Zr3Pd2Zn in P4mm, neutral Zn vacancy, 24-atom cell by r²SCAN-L => density of states within about 0.4 eV of the Fermi level 0.852 states/eV per atom
Ca2HfPt7P3 in I-4m2, neutral Pt vacancy (site 4 of 4), 26-atom cell by r²SCAN => density of states within about 0.4 eV of the Fermi level 0.309 states/eV per atom
MgScPd6 in P4/mmm, neutral Mg-on-Sc antisite, 32-atom cell by AM05 => density of states within about 0.4 eV of the Fermi level 0.848 states/eV per atom
Pd6CuBi in P4/mmm, Sb substituting for Bi, 1 in 4 by SG4 => density of states within about 0.4 eV of the Fermi level 0.928 states/eV per atom
Ag3SbTe4 in No. 12, polonium substituting for tellurium (next to 4 Ag and 2 Sb), site fraction 1/12 by r²SCAN => density of states within about 0.4 eV of the Fermi level 0.410 states/eV per atom
HfFeAuSi2 in No. 119 by SOGGA => density of states within about 0.4 eV of the Fermi level 0.605 states/eV per atom
Si5Ge2Sn3 in No. 44, arsenic substituting for germanium (next to 4 Sn), site fraction 1/6 by PBEsol => density of states within about 0.4 eV of the Fermi level 0.197 states/eV per atom
Ba2MgPd4In3 in P-4m2, neutral Mg-on-Pd antisite (site 1 of 3), 30-atom cell by HSE06 => density of states within about 0.4 eV of the Fermi level 0.479 states/eV per atom
Ta2NbWSe8 in No. 25, nitrogen substituting for selenium (next to 1 Ta and 2 W), site fraction 1/16 by r²SCAN => density of states within about 0.4 eV of the Fermi level 0.498 states/eV per atom
MoCrP4 in Cm by r²SCAN+rVV10 => density of states within about 0.4 eV of the Fermi level 0.276 states/eV per atom
CoSi4 in No. 139, palladium substituting for cobalt, site fraction 1/5 by N12 => density of states within about 0.4 eV of the Fermi level 0.272 states/eV per atom
Sc4CNO2 in No. 139, yttrium substituting for scandium (next to 1 C, 1 N and 4 O), site fraction 1/16 by HSE06 => density of states within about 0.4 eV of the Fermi level 0.164 states/eV per atom
Mg2Rh2Al in No. 127 by HSE06 => density of states within about 0.4 eV of the Fermi level 0.212 states/eV per atom
In3Te in Pnma by OFR2 => density of states within about 0.4 eV of the Fermi level 0.366 states/eV per atom
Nb2Mn3Pt in No. 166, silver substituting for platinum, site fraction 1/4 by HSEsol => density of states within about 0.4 eV of the Fermi level 0.553 states/eV per atom
TiPt7 in No. 12 by mBEEF => density of states within about 0.4 eV of the Fermi level 0.806 states/eV per atom